Within r²SCAN, CsLiZnTe2 (space group I-4m2, No. 119) is found to have a formation energy of -1.0 eV per atom.